DFT results

## RbAg3Se2 in No. 12
HSE06 results
calculated E_g: 0.82 eV